DFT results

Q: What does HSE06 give for rhombohedral S<sub>3</sub>TeZn<sub>4</sub>(11-20) (R3m) (film thickness 5.9 Å)?
A: The computed smallest direct gap is 2.980 eV.

Task: estimate the HSE06 result for orthorhombic francium copper oxide (FrCuO<sub>2</sub>) (Cmcm).
Answer: computed smallest direct gap 3.266 eV and harmonic mean of the directional hole effective masses 2.906 m₀

Q: What does HISS give for monoclinic Sr<sub>2</sub>SiO<sub>4</sub> (strontium orthosilicate) (P2<sub>1</sub>/m)?
A: The computed smallest direct gap is 7.117 eV.

Task: estimate the HISS result for orthorhombic K<sub>3</sub>NbSe<sub>2</sub>Te<sub>2</sub>(110) (Fmm2) (film thickness 16.2 Å).
Answer: computed smallest direct gap 2.369 eV

Task: estimate the rev-vdW-DF2 result for a 2D form of bulk Janus 2H-MoSSe (number of layers: 3).
Answer: computed smallest direct gap 0.406 eV

Task: estimate the HISS+SOC result for rhombohedral Cd<sub>2</sub>Se<sub>3</sub>TeZn<sub>2</sub>(11-20) (R3m) (film thickness 8.4 Å).
Answer: computed smallest direct gap 2.470 eV

Q: What does rev-vdW-DF2 give for the (010) face of monoclinic silver copper oxide (AgCuO<sub>2</sub>) (P2<sub>1</sub>/c) (film thickness 6.5 Å) (remark: doubtful: the gap is so narrow that the bands may be crossed or inverted)?
A: The computed smallest direct gap is 0.302 eV.

Task: estimate the HSE06 result for the (10-10) face of hexagonal rubidium sodium phosphide (Rb<sub>2</sub>NaP) (P6<sub>3</sub>/mmc) (film thickness 9.1 Å).
Answer: computed smallest direct gap 0.346 eV